Computed values

Task: estimate the PBE result for ZnHgS2 [P3m1] (remark: without LO-TO splitting).
Answer: highest-frequency Γ mode without LO–TO splitting 307 1/cm